DFT results

Within RPBE, Au at the (530)[001] Σ17 symmetric tilt GB in bcc Mo (one impurity atom per 0.87 nm²) (remark: the same calculation in r2SCAN missed its lab check) is found to have a solute segregation energy to the lowest-energy site from a substitutional site in bulk Mo (negative if bound) of -1.04 eV.